a-W76Ni24 by DFT (r2SCAN) (remark: a learned potential made the glass; some cells are partly ordered) → Kubo-Greenwood resistivity at 300 K 141 μΩ cm